First-principles data

* reaction BCl* + H* → HCl* + B* on Mo(110): r²SCAN+rVV10//rev-vdW-DF2 (remark: not checked against measurements) reaction energy (each species adsorbed separately) 1.81 eV
* bare Ru(0001), reaction aniline → C6H6N* + H* (by C-H scission), 1.01 nm² cell: rev-vdW-DF2//r²SCAN+rVV10 (remark: not checked against measurements) reaction energy (from the separated reactants to the adsorbed products) -2.67 eV